Computed values

Ti$_2$NbCo in P4/mmm, (110) surface plane, d$_{slab}$ = 6.4 Å / DFT-r2SCAN / work function φ 4.2 eV
BaMgAg, (001) film, about 9 Å thick, orientation given in the ordered crystal's axes, with europium in place of the outermost barium / DFT-PBEsol / magnetic moment per atom 1.2 μ_B/atom
Sc5PdGa4 in P4/mmm, (110) surface, 9.4 Å film / DFT-HSE06 / work function φ 3.8 eV
Sr$_2$CaI$_6$, neutral V$_{I}$ (next to 3 Sr) in a sheet, supercell size: 45 atoms / mBEEF / net μ$_{spin}$ per cell 1 Bohr magnetons / max. atomic spin moment m$_s$ 0.033 Bohr magnetons
Pd$_4$AgO$_8$ in C2/m, (110) surface plane, d$_{slab}$ = 15.6 Å / MACE-MPA-0 (machine-learned potential) / surface energy γ 0.7 J/m^2
CdZn$_2$S$_2$Te in P3m1, neutral V$_{Cd}$, 24-atom cell, chemical potentials of the pure elements / PET-OMAD-S+D3(BJ) (machine-learned potential) / defect formation energy 2.8 eV
WO2Cl2 in Cc, sheet, 1 layer / r²SCAN+rVV10 / EA 5.8 eV
MgSc4Al5 in P4/mmm / PET-OMat-S (machine-learned potential) / C44 71.77 GPa / ν (Hill average) 0.301 / longitudinal sound speed in the polycrystalline material 6.192 km s⁻¹ / speed of sound (shear waves, polycrystal) 3.303 km s⁻¹ / Θ$_D$ (elastic) 409.2 K
LiSb3O8 in P21/c, neutral Li vacancy, 48-atom cell, from the pure elements / MACE-MPA-0 (machine-learned potential) / defect formation energy 5.3 eV
InGa3P2As2 in P3m1, neutral P-on-As antisite (next to 4 Ga), 32-atom cell, from the pure elements / DFT-r2SCAN / defect formation energy -0.1 eV
PbFCl-type cerium(III) oxychloride, (100) surface plane, d$_{slab}$ = 4.0 Å / DFT-PBEsol / work function φ 3.2 eV
MoCrAsP$_3$ in Cm / PET-OMat-S (machine-learned potential) / E$_{form}$ -0.4 eV atom⁻¹
GaAlS3 in Pnma, (010) surface, 3.6 Å film / DFT-r2SCAN / surface energy γ 0.3 J/m^2
RbCu2Br3 in Cmcm, Se substituting for Br (4-fold site), 1 in 12 / DFT-HSE06 / ΔE$_{sub}$ 1.1 eV
Ca$_2$BiSb in R3m, neutral Bi$_{i}$, 32-atom cell, chemical potentials of the pure elements / DFT-PBEsol / defect formation energy 0.4 eV
Zn3CdSTe3 in R3m / mTASK / electron effective mass 0.17 m_e
HfSeH$_2$ in R3m, Sb$_{Se}$, 1 in every 16 substituted / N12 (remark: doubtful) / ΔE$_{sub}$ 2.2 eV
Ba$_2$AgO$_3$ in Immm / DFT-PBEsol / average DOS within approximately ±0.4 eV of the Fermi level 0.112 states/eV per atom / Voigt–Reuss–Hill shear modulus 39.74 GPa / VRH Young's modulus 103.6 GPa / ν (Hill average) 0.303
CaMn$_2$NAs in Cmcm, neutral V$_{As}$, supercell size: 30 atoms / PBE0 / calculated largest spacing between adjacent energy levels near the Fermi level 1.025 eV / calculated energy separation between the highest filled and lowest empty states 1.025 eV / net μ$_{spin}$ per cell 1 Bohr magnetons / max. atomic spin moment m$_s$ 3.733 Bohr magnetons
MoPd$_2$ in R$\bar{3}$m, (10$\bar{1}$1) surface plane, d$_{slab}$ = 11.9 Å / DFT-r2SCAN / average DOS within approximately ±0.2 eV of the Fermi level 1.079 states/eV per atom
Nb$_5$Se$_4$ in I4/m, Al$_{Nb}$ (7-fold site), 1 in every 15 substituted / DFT-r2SCAN / average DOS within approximately ±0.4 eV of the Fermi level 0.488 states/eV per atom
Sc$_6$RuTeSe in P$\bar{6}$ / WC (remark: doubtful: it includes the strain energy of another functional's geometry) / mixing enthalpy with respect to P$\bar{6}$2m Sc$_6$RuSe$_2$ and P$\bar{6}$2m Sc$_6$RuTe$_2$ 5.472 meV/atom
Ca$_2$MnSe$_3$ in Cmcm / DFT-PBEsol / max. atomic spin moment m$_s$ 4.053 Bohr magnetons
Ir$_8$Rh$_2$Co in C2/m, (001) surface plane, d$_{slab}$ = 11.6 Å / r²SCAN-L (remark: doubtful: the run may have ended in a false, metastable or unconverged electronic or spin state) / average DOS within approximately ±0.2 eV of the Fermi level 1.373 states/eV per atom / spin polarisation of the electronic states near the Fermi level 0.82 % / max. atomic spin moment m$_s$ 0.247 Bohr magnetons